Computed values

1. ZnCdTi2C2Se2 (space group Pmm2), 1 + 1 superlattice: r²SCAN near-Fermi-level density of states (DOS, window half-width ≈ 0.4 eV) 0.106 states/eV per atom
2. tetragonal Mg₃Sb₂As₂P₂ (space group #111), m/n superlattice, m = 2, n = 2: r²SCAN near-Fermi-level density of states (DOS, window half-width ≈ 0.4 eV) 0.245 states/eV per atom